* Ti ad-cluster of 6 atoms on Ag(111), lowest-energy flat-lying configuration: r2SCAN+rVV10 minimum Ti-Ti interatomic distance in the cluster 2.45 Å, min. distance to a surface silver atom 2.67 Å, cluster charge by Bader (QTAIM) partitioning 2.97 e, cluster net spin magnetic moment from Hirshfeld analysis 4.8 Bohr magnetons, metal–support adhesion energy of the whole cluster, with the free cluster held in its adsorbed shape (positive if bound) 10.14 eV